At the r2SCAN meta-GGA level, TiCrB4 in P6/mmm shows an electrons per atom (filled shells, Ti 3d) of 2.9, a band centre from the Fermi level (filled shells, Ti 3d) of -3.29 eV, an electrons per atom (filled shells, Cr 3d) of 5.0, a band centre from the Fermi level (filled shells, Cr 3d) of -2.64 eV, an electrons per atom (filled shells, B 2p) of 2.6 and a band centre from the Fermi level (filled shells, B 2p) of -5.49 eV.